According to r²SCAN+U and HSE06, KFe(SO4)2 (potassium iron(III) sulfate) in No. 12 has a band center of the strongest IR absorption of 1009 cm^-1, an intensity of the strongest IR band of 3086 km/mol, a ΣI_IR of 9942 km/mol and a highest polar longitudinal optical phonon frequency of 1286 cm^-1.
At the r2SCAN meta-GGA level, CsGa3 in I-4m2 shows a band center of the strongest IR absorption of 139 cm^-1, an intensity of the strongest IR band of 72.9 km/mol, a ΣI_IR of 296 km/mol and a highest polar longitudinal optical phonon frequency of 249 cm^-1.
According to r²SCAN+U+rVV10 and HSE06, InSnVF6 in P1 has a band center of the strongest IR absorption of 491 cm^-1, an intensity of the strongest IR band of 499 km/mol, a ΣI_IR of 3317 km/mol and a highest polar longitudinal optical phonon frequency of 605 cm^-1.
At the r²SCAN+U and HSE06 level, h-indium manganite in No. 185 shows a band center of the strongest IR absorption of 320 cm^-1, an intensity of the strongest IR band of 1720 km/mol, a ΣI_IR of 4537 km/mol and a highest polar longitudinal optical phonon frequency of 739 cm^-1.
According to r²SCAN+U and HSE06, MoF3 (molybdenum trifluoride) in No. 221 has a band center of the strongest IR absorption of 509 cm^-1, an intensity of the strongest IR band of 1632 km/mol, a ΣI_IR of 1720 km/mol and a highest polar longitudinal optical phonon frequency of 652 cm^-1.
According to r²SCAN+U and HSE06, Co2Si(P2O7)2 in No. 15 has a band center of the strongest IR absorption of 969 cm^-1, an intensity of the strongest IR band of 3000 km/mol, a ΣI_IR of 16669 km/mol and a highest polar longitudinal optical phonon frequency of 1314 cm^-1.
According to r²SCAN+U and HSE06, MnSc2VO6 in No. 1 has a band center of the strongest IR absorption of 321 cm^-1, an intensity of the strongest IR band of 1346 km/mol, a ΣI_IR of 12140 km/mol and a highest polar longitudinal optical phonon frequency of 775 cm^-1.
According to r²SCAN+rVV10 and r²SCAN, Ag2CuTaTe4 in No. 111 has a band center of the strongest IR absorption of 210 cm^-1, an intensity of the strongest IR band of 50.2 km/mol, a ΣI_IR of 125 km/mol and a highest polar longitudinal optical phonon frequency of 212 cm^-1.
According to r2SCAN meta-GGA, Ba6Sc2W3O18 in No. 166 has a band center of the strongest IR absorption of 229 cm^-1, an intensity of the strongest IR band of 13212 km/mol, a ΣI_IR of 34612 km/mol and a highest polar longitudinal optical phonon frequency of 864 cm^-1.
According to r²SCAN and HSE06, Sr3Gd4O9 in R3 has a band center of the strongest IR absorption of 309 cm^-1, an intensity of the strongest IR band of 3421 km/mol, a ΣI_IR of 12723 km/mol and a highest polar longitudinal optical phonon frequency of 640 cm^-1.
At the r2SCAN meta-GGA level, ScAlN2 in No. 26 shows a band center of the strongest IR absorption of 596 cm^-1, an intensity of the strongest IR band of 1117 km/mol, a ΣI_IR of 5027 km/mol and a highest polar longitudinal optical phonon frequency of 862 cm^-1.
According to r²SCAN+rVV10 and r²SCAN, InSnAsSe in P3m1 has a band center of the strongest IR absorption of 175 cm^-1, an intensity of the strongest IR band of 285 km/mol, a ΣI_IR of 504 km/mol and a highest polar longitudinal optical phonon frequency of 232 cm^-1.
At the r²SCAN+rVV10 and r²SCAN level, HgC12N6H8Br2 in No. 2 shows a band center of the strongest IR absorption of 1407 cm^-1, an intensity of the strongest IR band of 689 km/mol, a ΣI_IR of 2497 km/mol and a highest polar longitudinal optical phonon frequency of 3210 cm^-1.
According to r2SCAN meta-GGA, Ba2MgB6O12 in No. 148 has a band center of the strongest IR absorption of 1428 cm^-1, an intensity of the strongest IR band of 6487 km/mol, a ΣI_IR of 16423 km/mol and a highest polar longitudinal optical phonon frequency of 1539 cm^-1.
At the r²SCAN and HSE06 level, Na4NpO5 in No. 87 shows a band center of the strongest IR absorption of 550 cm^-1, an intensity of the strongest IR band of 2392 km/mol, a ΣI_IR of 5298 km/mol and a highest polar longitudinal optical phonon frequency of 692 cm^-1.
At the r2SCAN meta-GGA level, KZn(BH4)3 in No. 146 shows a band center of the strongest IR absorption of 2172 cm^-1, an intensity of the strongest IR band of 640 km/mol, a ΣI_IR of 3773 km/mol and a highest polar longitudinal optical phonon frequency of 2563 cm^-1.
According to r2SCAN meta-GGA, Pb2Sb2O7 (lead antimonate) in No. 46 has a band center of the strongest IR absorption of 602 cm^-1, an intensity of the strongest IR band of 1143 km/mol, a ΣI_IR of 9780 km/mol and a highest polar longitudinal optical phonon frequency of 758 cm^-1.
At the r²SCAN+U and HSE06 level, Cr3W(PO4)6 in P1 shows a band center of the strongest IR absorption of 863 cm^-1, an intensity of the strongest IR band of 7282 km/mol, a ΣI_IR of 64265 km/mol and a highest polar longitudinal optical phonon frequency of 1251 cm^-1.
According to r2SCAN meta-GGA, NaTbGeO4 in Pnma has a band center of the strongest IR absorption of 647 cm^-1, an intensity of the strongest IR band of 561 km/mol, a ΣI_IR of 4018 km/mol and a highest polar longitudinal optical phonon frequency of 854 cm^-1.
At the r2SCAN meta-GGA level, Mg2InNbO6 in No. 146 shows a band center of the strongest IR absorption of 456 cm^-1, an intensity of the strongest IR band of 2082 km/mol, a ΣI_IR of 9813 km/mol and a highest polar longitudinal optical phonon frequency of 771 cm^-1.
According to r²SCAN+U and HSE06, La2NiPtO6 in No. 14 has a band center of the strongest IR absorption of 541 cm^-1, an intensity of the strongest IR band of 1077 km/mol, a ΣI_IR of 7391 km/mol and a highest polar longitudinal optical phonon frequency of 653 cm^-1.
According to r²SCAN+rVV10 and r²SCAN, Ba3AlP3 in No. 64 has a band center of the strongest IR absorption of 134 cm^-1, an intensity of the strongest IR band of 704 km/mol, a ΣI_IR of 4161 km/mol and a highest polar longitudinal optical phonon frequency of 410 cm^-1.
According to r2SCAN meta-GGA, CaY4S7 in No. 8 has a band center of the strongest IR absorption of 217 cm^-1, an intensity of the strongest IR band of 1061 km/mol, a ΣI_IR of 6771 km/mol and a highest polar longitudinal optical phonon frequency of 363 cm^-1.
At the r2SCAN meta-GGA level, AgMgF3 in No. 167 shows a band center of the strongest IR absorption of 282 cm^-1, an intensity of the strongest IR band of 398 km/mol, a ΣI_IR of 1197 km/mol and a highest polar longitudinal optical phonon frequency of 567 cm^-1.